With PET-OMAD-S (machine-learned potential), we obtain for ZnMg3Ge4Te12 (Pm, #6) a frequency of the highest optical mode at Γ in the computed cell of 250.4 cm⁻¹.
Calculations on Ga2YLaO6 (R32, #155) with PBE yield a frequency of the highest optical mode at Γ in the computed cell of 664.9 cm⁻¹.
With SevenNet-l3i5 (machine-learned potential), we obtain for Na2Li2BaSr3H12 (P-4m2) a frequency of the highest optical mode at Γ in the computed cell of 1336 cm⁻¹.
Calculations on a sheet of Ga6Te4SeS with PBEsol yield a frequency of the highest optical mode at Γ in the computed cell of 315.0 cm⁻¹ and a ΔE_mix vs. isostructural 2D Ga3Te2Se and 2D Ga3Te2S of 0.221 meV atom⁻¹.